First-principles data

- oxidative attack of H2O2 on the Ga–P bond of the Ga(OH)2(H2O)–PH2 cluster model of GaP in water, 2 further explicit waters, etchant at 1 mol/L, multistep oxidation: ωB97M-V/SMD//B3LYP-D4 (remark: this method missed its lab check; probably too high, as this functional overestimates saddles with a long O-O bond; the metal has fewer neighbors than in many solids, so may react far more easily than its film; the metal may hold too few waters; ωB97M-V's barriers on metals are below measured ones) ΔE‡_elec(gas) contribution to ΔG‡ (25 °C) 118.0 kJ mol⁻¹, implicit solvation contribution to the free energy barrier at 25 °C -4.1 kJ mol⁻¹, ΔZPE term of the free-energy barrier ΔG‡ at 25 °C -16.3 kJ mol⁻¹, thermal enthalpy contribution to the Gibbs free energy of activation at 25 °C 1.6 kJ mol⁻¹, ΔG‡ − ΔH‡ at 25 °C (entropic term, −TΔS‡) -4.8 kJ mol⁻¹
- (111)-oriented silicon with hydrogen surface termination outside the reaction site, band of the umbrella of GeH3 bonded to Si (one mode per cell) at the reacting site after the step GeH4(g) → GeH3* + H* (at two neighbouring top atoms (bare Si and bare Si)), 1.2 nm² cell: r2SCAN+rVV10 (remark: not checked against measurements; the product may have lower forms) out-of-plane IR intensity per cell 85 km/mol
- H-containing amorphous SiOCN (11 at.% H, simulated as Si40O40N18C10H14), reaction Si-C + HBr → Si-Br + H-C of one molecule with one Si-C bond, at one 2.03 Å bond picked for a low transition state, with the attacked Si bonded to 1 O, 1 N and 2 C, and the leaving C to 4 Si at angles of 99°, 115° and 116° to the bond: r2SCAN+rVV10 (remark: this method missed its lab check on reaction energies; the glass is a bond-switching model) ΔG_rxn (25 °C, each gas at 1 bar) 0.64 eV, ΔG_rxn (400 °C, each gas at 1 bar) 1.25 eV, ΔG_rxn (900 °C, each gas at 1 bar) 2.04 eV
- monoclinic HfO2, vanadium on the Hf site, charge 0, spin 1/2, about C1 symmetry, nucleus: O with 1 V at 1.95 Å and 2 Hf at 2.05 to 2.06 Å, 1.95 Å from the atom with the most spin: r2SCAN on HSE06 geometries e²qQ/h for ¹⁷O -2.37 MHz, Voronoi spin population of the atom 0.002 electrons
- cubic Mo (space group Im-3m, No. 229), free-standing (110) slab, 4.91 nm thick,, 22 atomic layers, 300 K, current along [1-1-1]: PBEsol on rescaled r2SCAN geometries (remark: not checked against measurements) ballistic conductance normalised to width 81.1 G₀/nm, conductance per unit cross-section in the ballistic limit 1.29 ×10¹⁵ S/m², ballistic conductance per unit area normalised by its bulk value 0.999, electrical conductivity normalized to the bulk value for the same constant relaxation time 0.903
- bare α-quartz SiO2(0001), closed by siloxane bridges, etch step (*O)2SiF2 + HCl(g) → (*O)SiClF2 + *OH (HCl breaking the Si-O back bond; once the site has reacted with 2 HF), 1.44 nm² cell: r2SCAN+rVV10 (remark: one edge is a state of the slab's back) vacuum-aligned HOMO level of the starting slab -8.85 eV, vacuum-referenced lowest unoccupied eigenvalue of the slab prior to the step -2.51 eV
- amorphous phase of In-Ga-Zn-O with 1:2:1 cation stoichiometry, O atom (bonded to 1 In, 2 Ga and 1 Zn; 3.82 Å from the defect) at interstitial H (charge -1; as a hydroxyl; nearest metals Ga at 2.3 Å, Ga at 2.3 Å, Zn at 2.8 Å, Zn at 3.0 Å and In at 3.0 Å): DFT (r2SCAN) (remark: not checked against measurements; a learned potential made the glass; metals trap two of the electrons, and in HSE06 such forms are almost never as stable as charge +1; includes a lasting rearrangement of the glass; without the cell's charged background, about 0.2 eV higher per unit of positive charge; with the core hole its sign may differ) initial-state O 1s core-level shift (CLS) from the mean O binding energy in the defect-free film 0.02 eV, O 1s binding energy shift in the initial-state approximation, relative to the same atom without the defect -0.32 eV
- wurtzite GaN (space group P63mc), F on N's site next to Mn on Ga's site, charge +1, spin 5/2, about Cs symmetry, nucleus: Ga with 4 N at 1.92 to 1.96 Å, 3.12 Å from the atom with the most spin, mean of 2 alike: hybrid DFT (HSE06) (remark: the isotropic part lacks core polarization) smallest-magnitude principal value of the ⁶⁹Ga hyperfine tensor 6.58 MHz, ⁶⁹Ga principal hyperfine coupling constant (second largest in magnitude) 7.35 MHz, largest-magnitude principal value of the ⁶⁹Ga hyperfine tensor 8.94 MHz
- single B adatom on the Al(111) surface: r2SCAN+rVV10 minimum adatom–Al distance at the TS of the lowest-barrier hop 2.06 Å, vertical distance above the clean surface's outermost atom at the saddle of the minimum-barrier hop 1.14 Å, Hirshfeld spin moment (absolute value) of the diffusing adatom at the top of the lowest hopping barrier 0.00 μB
- bare, unpassivated amorphous Al2O3, Ru atom (bonded to 10 C, and to Al of the surface) of intact adsorbed RuCp2, coverage 0.90 per nm²: HSE06 ΔSCF on r2SCAN+rVV10 geometries (remark: its lab check passed, but had no case like this; one small patch, and a learned potential made the glass; its calibration, in a metal, may not carry over; a bond of the surface opens; less sure for a transition metal in a compound) EB(Ru 3d5/2) (adsorbate-free surface E_vac = 0, calibrated to one experimental line) 288.03 eV
- 4H-SiC (space group P63mc), F on C's site next to Ti on Si's site, 4H polytype, charge 0, spin 1/2, on the hexagonal site of Si and the quasi-cubic site of C, about Cs symmetry, nucleus: F with 1 Si at 1.62 Å and 1 Ti at 2.02 Å, part of the defect, 2.02 Å from the atom with the most spin: hybrid DFT (HSE06) Voronoi spin population of the atom 0.059 electrons, p-projected spin magnetization within the atom's PAW sphere 0.026 electrons
- Mg-substituted tetragonal MoSi2(110) (one Mo site, 4.6 Å below the Mo/Si-terminated surface): r2SCAN+rVV10 on rescaled rev-vdW-DF2 geometries (remark: the same calculation in rev-vdW-DF2 missed its lab check on pure metals) E_f(Mg_Mo) with respect to solid Mg and Mo 3.47 eV
- reactant complex of the gas-phase reaction Hf(CH3)2Cp2 + Si(OH)3(Si(OH)3) → Hf(Si(OH)3)(CH3)Cp2 + Si(OH)3(CH3), singlet; second reactant: a molecular model of an oxygen vacancy, which is an Si-Si bond; surface modeled: silica: ωB97M-V//ωB97X-D3(BJ) (remark: not checked against measurements) relative enthalpy at 298 K (vs. separated reactants) -29.9 kJ mol⁻¹
- gas-phase oxidative addition Rh(hfac)(CO)2 + SiH2Cl2 → RhH(SiHCl2)(hfac)(CO)2, hfac: hexafluoroacetylacetonate: transition-state theory with Eckart tunneling on ωB97M-V//ωB97X-D3(BJ) (remark: this method missed its lab check on rates; may be far slower at low pressure) log10 k at 100 °C (high-pressure limit, k in cm³ molecule⁻¹ s⁻¹) -22.1, log10 k at 200 °C (high-pressure limit, k in cm³ molecule⁻¹ s⁻¹) -20.7, log10 k at 300 °C (high-pressure limit, k in cm³ molecule⁻¹ s⁻¹) -19.8, log10 k at 400 °C (high-pressure limit, k in cm³ molecule⁻¹ s⁻¹) -19.1
- reduced-density amorphous InGaZnO4 (ρ = 5.24 g cm⁻³), O atom (neighbours Ga at 1.80 Å (which has 3 O), Ga at 1.91 Å (4 O), Zn at 1.96 Å (4 O); 4.36 Å from the defect) at an O vacancy holding one H (charge 0; as H on metal; the missing O was bonded to 2 In and 2 Zn; nearest metals In at 2.0 Å, Zn at 2.2 Å, Zn at 2.2 Å, In at 2.2 Å and Ga at 2.7 Å): LAK on r2SCAN geometries (remark: not checked against measurements; a learned potential made the glass; it may ionize in a larger cell; this form is never the stable one in HSE06) contact hyperfine parameter for O-17 -52.6 MHz, oxygen-17 principal hyperfine parameter A of smallest magnitude -38.2 MHz, intermediate-magnitude principal component of the oxygen-17 hyperfine interaction -38.5 MHz, largest-magnitude principal value of the ¹⁷O hyperfine tensor -81.0 MHz
- Ir(111) surface with a (2×2) overlayer of O in fcc hollows at 0.25 ML coverage, band of the antisymmetric deformation of CH3 bonded to C (mixed with the bend of CH bonded to two C and Ru; 2 modes per cell) at the reacting site after the step Ru(EtCp)2 → C14H17Ru* + H* (Ru(EtCp)2 dissociates at a C-H bond of an ethyl's CH3), 1.0 nm² cell: r2SCAN+rVV10 (remark: the product may have lower forms) contrib. of named motion to band 69 %
- supported Bi_4 cluster on the θ-TaN(0001) surface with a complete NH layer in the next N positions, lowest form found, unreacted with the surface: RPBE (remark: the same calculation in r2SCAN+rVV10 missed its lab check; the intact adatom is only metastable; an idealized termination) energy gain per atom on clustering of isolated adatoms (positive if clustering is favourable) 1.86 eV, energy to remove one atom from the cluster as an isolated adatom 3.17 eV
- amorphous Ga-Zn oxide (Ga:Zn = 2:1), O atom (bonded to 2 Ga and 1 Zn; 3.90 Å from the defect) at interstitial H (charge -1; as a hydroxyl; nearest metals Ga at 2.4 Å, Zn at 2.6 Å, Zn at 2.7 Å, Zn at 3.1 Å and Ga at 3.2 Å): LAK on r2SCAN geometries (remark: such values missed their lab check; a learned potential made the glass; metals trap two of the electrons; the sign means little, as η is near 1) NQCC C_Q for ¹⁷O 4.95 MHz
- diffusion of the Ti vacancy along the Σ3 (111)[1-10] symmetric tilt grain boundary in rock-salt TiN: RPBE (remark: not checked against measurements) ΔEm ([1-10]) 3.02 eV, ΔEm ([11-2]) 3.02 eV, excess migration barrier over bulk for the easiest direction -0.51 eV, migration barrier in the easiest direction minus the bulk's, plus the segregation energy -0.43 eV
- bare Ru(10-10), ordered monolayer of the carboxylic acid C9H18O2 (R-COOH → RCOO* + ½ H2, R = octyl), 4.36 molecules per nm², 1 per cell: rev-vdW-DF2 number of gauche dihedrals in the tail chains 0 per cell, average number of bonds to the surface 2 per molecule, mean molecule–substrate oxygen–ruthenium bond distance 2.06 Å
- the reaction RuCl4* + AlH3* → AlH3Cl* + RuCl3* on Al/Ru-terminated RuAl(110): RPBE//rev-vdW-DF2 (remark: only an estimate, as no saddle converged; further bonds break past the saddle) E_act vs. separately adsorbed reactants 1.24 eV
- the aqueous cleavage of the Si-O bond of SiF3-OAl(OH)3⁻ (a cluster model of a silicate of Al) by acid hydrolysis with H3O⁺, 3 further explicit waters, etchant at 1 mol/L, associative path: ωB97M-V/SMD//B3LYP-D4 (remark: this method missed its lab check; the change with temperature is unreliable; the metal has fewer neighbors than in many solids, so may react far more easily than its film; the metal may hold too few waters; forms with a further bridge, which can be much lower, were left out) largest free energy barrier at 80 °C measured from the reactants or any preceding minimum 44.4 kJ mol⁻¹, common logarithm of the transition-state theory (TST) rate per bond per second in 1 molar etchant at 80 °C 6.3, largest free energy barrier at 160 °C measured from the reactants or any preceding minimum 59.1 kJ mol⁻¹, common logarithm of the transition-state theory (TST) rate per bond per second in 1 molar etchant at 160 °C 5.8
- otherwise clean InN(10-10), reaction Ga(CH3)2* + H* → GaCH3* + CH4(g) (elimination from an adsorbed fragment; the group's CH3 leaves with the other site's H) at two bonded surface atoms (In-H and N-Ga(CH3)2), 1.61 nm² cell: r2SCAN+rVV10 (remark: a carrier lies partly on the slab's underside; the surface rearranged as it relaxed) net charge of the reacting In atom from Bader analysis of the transition state 1.04 e, net charge of the reacting H atom from Bader analysis of the transition state -0.01 e, net charge of the reacting Ga atom from Bader analysis of the transition state 1.49 e, net charge of the reacting C atom from Bader analysis of the transition state -0.39 e
- amorphous In-Ga-Zn oxide (In:Ga:Zn = 2:3:1), Zn atom (neighbours O at 2.03, 2.08, 2.11, 2.12 and 2.14 Å; nearest metal Ga at 2.92 Å), defect-free, quenched sample 7: r2SCAN ΔSCF (remark: not checked against measurements; a learned potential made the glass) Zn 2p core-level binding energy shift relative to the Zn average in the defect-free film 0.07 eV
- GeSe2 with an amorphous structure, reaction Se-Se + CH3OH → Se-OCH3 + H-Se of one molecule with one Se-Se bond, at one 2.35 Å bond picked as typical, with the attacked Se bonded to 1 Se and 1 Ge, and the leaving Se to 1 Se and 1 Ge at an angle of 97° to the bond: rev-vdW-DF2 on r2SCAN+rVV10 geometries (remark: the same calculation in r2SCAN+rVV10 missed its lab check on reaction energies; a learned potential made the glass; includes a lasting rearrangement of the glass) reaction energy relative to the gas-phase molecule and the pristine glass (negative = exothermic) 1.07 eV
- amorphous In-Zn oxide (In:Zn = 1:1), Zn atom (bonded to 4 O at 1.92 to 2.03 Å) (the 2nd highest in coupling of 3 such), defect-free, quenched sample 7: LAK on r2SCAN geometries (remark: such values missed their lab check; a learned potential made the glass) nuclear quadrupole coupling constant C_Q of ⁶⁷Zn -16.4 MHz
- isolated GeO2(001) slab of 6 cation planes built from the α-PbO2-like Pbcn phase, indexed on a 4.3 × 5.3 × 4.8 Å cell, bare: PBEsol on r2SCAN+rVV10 geometries (remark: not checked against measurements) surface energy per unit area (mean of both faces) 1.23 J m-2, ΔE vs. bulk rutile (P42/mnm) 390.9 meV per cation
- amorphous In-Ga-Zn oxide (In:Ga:Zn = 2:1:3), O atom (bonded to 3 In and 1 Zn; 3.48 Å from the defect) at interstitial H (charge +1; as a hydroxyl; nearest metals Zn at 2.4 Å, In at 2.5 Å, Zn at 2.7 Å, In at 2.7 Å and Ga at 3.0 Å): DFT (r2SCAN) (remark: not checked against measurements; a learned potential made the glass; includes a lasting rearrangement of the glass; without the cell's charged background, about 0.2 eV higher per unit of positive charge; with the core hole its sign may differ) initial-state O 1s core-level shift (CLS) from the mean O binding energy in the defect-free film 0.24 eV, O 1s binding energy shift in the initial-state approximation, relative to the same atom without the defect 0.17 eV
- SiH3Cl* dissociation into SiH3* and Cl* on Si-terminated NbSi2(10-12) with 16.3 preadsorbed F atoms per nm², 1.53 nm² cell: rev-vdW-DF2 (remark: this method missed its lab check on clean surfaces' barriers; the layer has a lower arrangement that the search missed; the barrier may be too high, as the path starts above the reactants' lowest state; the saddle has no imaginary mode on a rigid slab; the surface itself rearranges; the layer rearranges into a higher form than its reference, and a lower one may exist; may include a further rebuilding of the surface; it binds differently on the clean surface) TS energy shift, covered minus clean surface, gas-referenced 3.91 eV
- inward diffusion of F at the Si-terminated NiSi2(111) surface, the most weakly bound atom of an adsorbed layer of 5.9 F atoms/nm² (3 per cell), with the others left on the surface, from its most stable site on the surface to that up to 2.58 Å deep: rev-vdW-DF2 + harmonic transition-state theory (remark: not checked against measurements; a whole plane shifted sideways, so it may depend on the slab's size; the saddle leads to a state with another adatom moved) decimal logarithm of the rate constant k in reciprocal seconds at 200 °C -29.3, decimal logarithm of the rate constant k in reciprocal seconds at 300 °C -22.2, decimal logarithm of the rate constant k in reciprocal seconds at 400 °C -17.1
- interfacial Au in the Ru(0001)/Ti-TiN(111) coincidence interface (Ti-terminated TiN), one solute atom per 1.01 nm², matched at 16:13 surface cells, rotated by 13.9°, TiN strained by 0.3% and 0.3%: RPBE (remark: the same calculation in r2SCAN missed its lab check; an idealized interface, with no sites tried inside the TiN; the conductor would break within itself first) effect of solute on work of separation, per solute atom, Rice-Wang (positive = cohesion-enhancing, negative = embrittling), Ru-side fracture surface carrying the solute -0.70 eV
- hydroxylated m-ZrO2(-111) slab with 4.5 bridge-bonded OH per nm² of surface, surface Zr atom (bonded to 6 O, and to I of the adsorbate; 1.5 Å below the adsorbate-free surface's top heavy atom) beside intact adsorbed SiH2I2, coverage 0.75 per nm²: PBEsol ΔSCF on r2SCAN+rVV10 geometries (remark: its lab check passed, but had no case like this; its calibration, in a metal, may not carry over; at best metastable, as a reacted form is lower; a bond of the surface opens; less sure for a transition metal in a compound) EB(Zr 3d5/2) (adsorbate-free surface E_vac = 0, calibrated to one experimental line) 185.84 eV